Simulation summary

- Sr₂GdMoO₆ (space group No. 14): r2SCAN (remark: the magnetic order is undecided) magnetic moment 0.8 μB per atom
- Er2Zr3Sn4 (space group P21/c), (100) surface: r2SCAN surface energy 1.2 J/m²
- Hf₈BN₇ (space group No. 225): r2SCAN magnetic moment 0.0 μB per atom
- Ca₂ZnAsN(012) (space group No. 11): r²SCAN+rVV10 ionization energy 3.9 eV
- LiTaO₂ (space group No. 194): r²SCAN with spin-orbit coupling share of Rashba's pattern in the conduction edge's spins in r2SCAN 0.00 %, valley splitting of the valence edge in r2SCAN 0.000 meV
- BaSrZr2O6 (space group P4/mmm): a search for surface states (r²SCAN) (remark: may differ on a face or cut of like energy) calculated reach of filled surface states into the gap 0.41 eV
- CoIn₂(011) (space group No. 70): RPBE adsorption energy of H by RPBE -0.06 eV, adsorption energy of OH by RPBE 0.10 eV, adsorption energy of H less that of OH by RPBE -0.16 eV
- Th₂Pt₂Au (space group No. 127): r2SCAN density 15.00 g/cm³, energy above competing phases -3 meV/atom, cohesive energy 6.48 eV/atom, states at Fermi level 0.69 per eV per atom